Task: estimate the r²SCAN ΔSCF on r²SCAN+rVV10 geometries result for an F atom (in C4F6; bonded to C; F-C 1.31 Å; one of 3 alike) of reacted hexafluorobutadiene (inserted into a surface Ge-Si bond) on Si0.5Ge0.5(100) with every Si–Ge dimer saturated by OH (on Si) and H (on Ge), adjacent dimers in a row oppositely oriented (adsorbate coverage of 0.82 per nm²) (remark: not checked against measurements; one random arrangement of the alloy; other products may be lower; less sure, as electrons probably drifted into a level that the hole pulls down).
Answer: F 1s core-level shift vs. the mean of the 6 F atoms bonded to C in gas-phase C4F6 -1.40 eV and final-state relaxation contribution to the F 1s core-level binding-energy shift vs. gaseous C4F6 (F bonded to C, mean over 6 such atoms) -1.27 eV

Q: What does LAK on r²SCAN geometries give for an In atom (bonded to 6 O at 2.16 to 2.24 Å) in amorphous InGaO_x (In/Ga = 2/1) (melt-quench model no. 3, without defects) (remark: such values missed their lab check, which had only other elements; a learned potential made the glass)?
A: The ¹¹⁵In nuclear quadrupole coupling constant (C_Q) is -63 MHz.

Q: What does LAK with a full core hole on r²SCAN geometries give for an O atom (neighbours Zn at 1.99 Å (which has 4 O), Zn at 2.04 Å (4 O), In at 2.11 Å (4 O), In at 2.23 Å (6 O)) in amorphous oxide with a metal composition of In:Ga:Zn = 2:1:1 (defect-free, melt-quenched sample 8, broadened by 1 eV, energy scale aligned to the experimental peak of ZnO) (remark: such values missed their lab check; a learned potential made the glass)?
A: The O K-edge XANES onset energy at σ = 0.25 Mb is 532.21 eV, the O K-edge XAS intensity-weighted average energy (IWAE, 528–548 eV) is 538.03 eV and the energy of the absorption maximum in the single-peaked O K-edge spectrum is 535.2 eV.

Q: What does LAK on r²SCAN geometries give for an O atom (bonded to 2 Ga and 1 Zn at 1.83 to 1.93 Å) in amorphous Ga-Zn oxide (Ga:Zn = 1:1) (defect-free, quenched sample 6) (remark: such values missed their lab check; a learned potential made the glass)?
A: The electric quadrupole coupling constant C_Q of the O-17 nucleus is 3.87 MHz.

Task: estimate the r²SCAN+rVV10 result for the reaction Si-N + CH3OH → Si-OCH3 + H-N of one molecule with one Si-N bond in Si2N2O (amorphous) (in the pre-reaction complex at one representative 1.72 Å Si–N bond, attacked Si coordinated by 4 N, leaving N by 3 Si at 118° and 128° to that bond) (remark: a learned potential made the glass).
Answer: net atomic charge on the attacked Si (Bader) 3.12 e, Bader charge on the leaving N atom -2.29 e, partial charge (Bader) on the molecule's O -1.34 e and net Bader charge on the transferring H 0.66 e

Q: What does rev-vdW-DF2 give for the reaction SiH3CH3* → CH3* + SiH3* on Si-terminated tetragonal MoSi2(112) precovered with 5.6 I per nm² (1.24 nm² cell) (remark: not checked against measurements; the surface itself rearranges; the search may have missed a lower arrangement of the layer)?
A: The energy change of the surface reaction, each species adsorbed on its own is 0.32 eV.

Task: estimate the r²SCAN on PBEsol geometries result for Mo-site Ta at an edge dislocation with b ∥ ⟨100⟩ in Mo in Im-3m (b = ⟨100⟩, line direction ⟨011⟩, slip plane (011), defect spacing of 8.9 Å along the line) (remark: this method missed its lab check in other metals).
Answer: binding energy to the dislocation (positive = attractive) 0.24 eV

Task: estimate the r2SCAN result for an O atom (neighbours Zn at 1.94 Å (which has 4 O), Zn at 1.95 Å (4 O), Zn at 1.97 Å (4 O), Zn at 2.09 Å (4 O); 2.63 Å from the defect) at interstitial H (charge -1; as H on metal; nearest metals Zn at 1.8 Å, Zn at 1.8 Å, Zn at 2.6 Å, Zn at 2.8 Å and Zn at 2.8 Å) in amorphous GaZnO_x (Ga/Zn = 1/5) (remark: such values missed their lab check; a learned potential made the glass; usually not the lowest form at this charge).
Answer: electric quadrupole coupling constant C_Q of the O-17 nucleus 2.95 MHz and electric-field-gradient (EFG) asymmetry η 0.55